{"compound": "intermetallic IrIn(010)", "space_group": "C2/m, #12", "system": "8.9 Å thick", "method": "HSE03", "remark": "doubtful: it includes the strain energy of another functional's geometry", "specific surface energy [J m⁻²]": 1.33}